* Al(acac)I2* → Al(acac)I* + I* on the Al/Co-terminated CoAl(110) surface, acac: acetylacetonate: harmonic transition-state theory on rev-vdW-DF2 (remark: this method missed its lab check on barriers; a pose with a barely broken bond is lower; the barrier may be far too high, as the path may not begin at the reactant's lowest pose) log10 of the backward rate constant in s⁻¹ (300 °C, per site at unit coverages) 2.9
* monoclinic ZrO2, substitutional C on the O site (C_O), charge state +3, 3-fold coordinated O site, C1 symmetry: HSE06 at r2SCAN's lattice mean distance from C to 2 O neighbours (for the defect's C) 1.379 Å
* Hf0.5Zr0.5O2 in the tetragonal P42/nmc structure with Zn replacing 6.25% of the cations, charge-balanced by vacancies on 3.12% of the O sites, no applied stress, one SQS realization with cell contents Hf15Zr15Zn2O62: DFT-r2SCAN (remark: not checked against measurements) mean optical permittivity 4.81
* reaction Mo(CH2CHCH2)Cp(CO)2* → Mo(cyclo[CCHCHCHCH])(CH2CHCH2)(CO)2* + H* on Mo(110): harmonic transition-state theory on r2SCAN+rVV10//rev-vdW-DF2 (remark: the same calculation in rev-vdW-DF2 missed its lab check on barriers; it probably has a faster way to split) log10 of the forward rate constant in s⁻¹ (200 °C) 2.7, log10 of the forward rate constant in s⁻¹ (300 °C) 4.4, log10 of the forward rate constant in s⁻¹ (400 °C) 5.7, log10 of the backward rate constant in s⁻¹ (300 °C, per site at unit coverages) -3.9, log10 of the reaction probability per collision from the gas (300 °C) 0.0